gallium arsenide (GaAs) (space group #216), interstitial Zn at the As core of the 60° perfect dislocation, Burgers vector 1/2⟨110⟩, line along ⟨110⟩, glide plane (111), core structure: glide set, with a 5/7 ring and a single period, one defect per 16.0 Å of line by HSE06 on r2SCAN geometries (remark: the same calculation in r2SCAN missed its lab check in Si; the core shifts or is rebuilt, so it depends on the defects' spacing) -> defect–dislocation binding energy at E_F = E_V + 0.17 eV, positive for attraction 1.69 eV, defect–dislocation binding energy at E_F = E_V + 1.08 eV, positive for attraction 2.19 eV
silicon carbide (SiC) (space group #216), Cu substituting for Si at the C core of a 90° Shockley partial, Burgers vector 1/6⟨112⟩, line along ⟨110⟩, glide plane (111), core structure: glide set, with the double-period reconstruction, one defect per 12.3 Å of line by HSE06 on r2SCAN geometries (remark: the same calculation in r2SCAN missed its lab check in Si) -> E_b to the dislocation (q = 0, E_b > 0 attractive) 1.77 eV, E_b to the dislocation (q = +1, E_b > 0 attractive) 2.22 eV, E_b to the dislocation (q = -1, E_b > 0 attractive) 1.83 eV
Si (space group Fd-3m), Pb on Si's site at the perfect 60° dislocation, Burgers vector 1/2⟨110⟩, line along ⟨110⟩, glide plane (111), core structure: glide set, with a 5/7 ring and its core atoms paired along the line, one defect per 15.4 Å of line by r2SCAN (remark: this method missed its lab check; the clean dislocation would itself be charged) -> E_b to the dislocation (q = 0, E_b > 0 attractive) 1.02 eV